DFT results

Within r²SCAN, Cr5Ir6Al (space group Immm) is found to have a plasma frequency of 3.04 eV, a rms Fermi velocity of 2.64 ×10⁵ m/s, a resistivity times mean free path of 15.1 ×10⁻¹⁶ Ω m², a lowest plasma frequency of 2.10 eV, a highest plasma frequency of 3.42 eV and a resistivity times mean free path along best axis of 11.9 ×10⁻¹⁶ Ω m². Sr2PtAgN (space group P4/mmm, tetragonal) was studied in r²SCAN, where its plasma frequency equals 3.91 eV, its rms Fermi velocity equals 6.10 ×10⁵ m/s, its resistivity times mean free path equals 20.4 ×10⁻¹⁶ Ω m², its lowest plasma frequency equals 3.22 eV, its highest plasma frequency equals 4.99 eV and its resistivity times mean free path along best axis equals 12.3 ×10⁻¹⁶ Ω m². LaSn5 (space group Immm) was studied in r²SCAN, where its plasma frequency equals 5.43 eV, its rms Fermi velocity equals 8.12 ×10⁵ m/s, its resistivity times mean free path equals 15.1 ×10⁻¹⁶ Ω m², its lowest plasma frequency equals 4.10 eV, its highest plasma frequency equals 6.36 eV and its resistivity times mean free path along best axis equals 12.2 ×10⁻¹⁶ Ω m². BiU3N4 (space group P4/mmm, tetragonal) was studied in r²SCAN, where its plasma frequency equals 0.89 eV, its rms Fermi velocity equals 1.37 ×10⁵ m/s, its resistivity times mean free path equals 95.3 ×10⁻¹⁶ Ω m², its lowest plasma frequency equals 0.47 eV, its highest plasma frequency equals 1.03 eV and its resistivity times mean free path along best axis equals 71.4 ×10⁻¹⁶ Ω m². WPdPt (space group Imm2, orthorhombic) was studied in r²SCAN, where its plasma frequency equals 5.56 eV, its rms Fermi velocity equals 5.74 ×10⁵ m/s, its resistivity times mean free path equals 9.86 ×10⁻¹⁶ Ω m², its lowest plasma frequency equals 3.52 eV, its highest plasma frequency equals 7.39 eV and its resistivity times mean free path along best axis equals 5.94 ×10⁻¹⁶ Ω m². Within r²SCAN, Zr6MoRu5 (space group Cmmm, orthorhombic) is found to have a plasma frequency of 4.96 eV, a rms Fermi velocity of 6.53 ×10⁵ m/s, a resistivity times mean free path of 14.0 ×10⁻¹⁶ Ω m², a lowest plasma frequency of 4.67 eV, a highest plasma frequency of 5.22 eV and a resistivity times mean free path along best axis of 13.0 ×10⁻¹⁶ Ω m². Within r²SCAN, Hf4GaGe7 (space group I-4m2, tetragonal) is found to have a plasma frequency of 3.00 eV, a rms Fermi velocity of 5.18 ×10⁵ m/s, a resistivity times mean free path of 31.5 ×10⁻¹⁶ Ω m², a lowest plasma frequency of 1.94 eV, a highest plasma frequency of 3.41 eV and a resistivity times mean free path along best axis of 24.8 ×10⁻¹⁶ Ω m². Sr2Cu3ZnAs4 (space group P-4m2, tetragonal) was studied in r²SCAN, where its plasma frequency equals 4.41 eV, its rms Fermi velocity equals 10.1 ×10⁵ m/s, its resistivity times mean free path equals 27.9 ×10⁻¹⁶ Ω m², its lowest plasma frequency equals 0.80 eV, its highest plasma frequency equals 5.37 eV and its resistivity times mean free path along best axis equals 19.2 ×10⁻¹⁶ Ω m². Within r²SCAN, Ca2Au3Al4Ge2 (space group Cmmm, orthorhombic) is found to have a plasma frequency of 5.09 eV, a rms Fermi velocity of 8.24 ×10⁵ m/s, a resistivity times mean free path of 15.9 ×10⁻¹⁶ Ω m², a lowest plasma frequency of 3.59 eV, a highest plasma frequency of 5.89 eV and a resistivity times mean free path along best axis of 12.2 ×10⁻¹⁶ Ω m². B2 Mg0.5Hg0.5 was studied in r²SCAN, where its plasma frequency equals 9.70 eV, its rms Fermi velocity equals 15.3 ×10⁵ m/s and its resistivity times mean free path equals 8.24 ×10⁻¹⁶ Ω m². Within r2SCAN+U+rVV10, TlAgMn2Br8 (space group P-3, trigonal) is found to have a plasma frequency of 0.48 eV, a rms Fermi velocity of 1.46 ×10⁵ m/s, a resistivity times mean free path of 354 ×10⁻¹⁶ Ω m², a lowest plasma frequency of 0.44 eV, a highest plasma frequency of 0.55 eV and a resistivity times mean free path along best axis of 342 ×10⁻¹⁶ Ω m². Within r²SCAN, YMgPt4Al2 (space group R-3m) is found to have a plasma frequency of 5.11 eV, a rms Fermi velocity of 6.31 ×10⁵ m/s, a resistivity times mean free path of 13.5 ×10⁻¹⁶ Ω m², a lowest plasma frequency of 3.72 eV, a highest plasma frequency of 5.68 eV and a resistivity times mean free path along best axis of 10.8 ×10⁻¹⁶ Ω m².